Calculated properties

HSE06 (relaxed in HSE06) gives an O vacancy in amorphous In-Zn oxide (In:Zn = 1:2) (23 sampled sites that can trap electrons, Fermi level at the conduction band minimum) (remark: a learned potential made the glass; not checked against measurements) a share of sites most stable in charge state 0 of 17 %.